With PBE0@PBE, we obtain for InAlS3 [R3c, no. 161] (under biaxial strain of -2% in the (0001) plane) a calculated band gap of 3.51 eV. In experiments on BaTiO3 (Pm-3m), the bulk modulus is 200 GPa (cubic perovskite). Calculations on cubic barium titanium oxide [Pm-3m, no. 221] with DFT-PBE yield a bulk modulus K of 164 GPa.